DFT results

We ran r2SCAN-L on Al4P3N [R3m] and found that its mean atomic volume is 17.7 Å3/atom.

We ran r2SCAN+SOC on Ti3PtN (titanium platinum nitride) [No. 47] and found that its mean atomic volume is 13.5 Å3/atom.

When Zn2SnSe2S2 [No. 5] is calculated with SG4, the mean atomic volume is 23.3 Å3/atom.

When Sn2GeSi5 [No. 156] is calculated with SCAN, the mean atomic volume is 23.8 Å3/atom.

When PdNiSn intermetallic [No. 131] is calculated with DFT-PBEsol, the mean atomic volume is 16.8 Å3/atom.

When CdGa2O4 (cadmium gallium oxide) [No. 111] ((001) in-plane biaxial strain of +1.2%) is calculated with DFT-r2SCAN, the mean atomic volume is 14.2 Å3/atom.

When Mg2In3AlO8 (magnesium indium aluminum oxide) [No. 166] is calculated with DFT-PBEsol, the mean atomic volume is 12.0 Å3/atom.

When Ti2WC2 (titanium tungsten carbide) [No. 160] is calculated with DFT-r2SCAN, the mean atomic volume is 11.6 Å3/atom.

We ran CHGNet 0.3.0 (machine-learned potential) on scheelite-type BaWO4 [I41/a] and found that its mean atomic volume is 17.6 Å3/atom.

We ran DFT-r2SCAN on RuPtO4 (ruthenium platinum oxide) [No. 65] and found that its mean atomic volume is 10.7 Å3/atom.

We ran PET-OMat-S (machine-learned potential) on TiNb2Pt intermetallic [No. 131] and found that its mean atomic volume is 17.1 Å3/atom.

When ilmenite-type MgSnO3 [No. 148] is calculated with r2SCAN+rVV10, the mean atomic volume is 11.2 Å3/atom.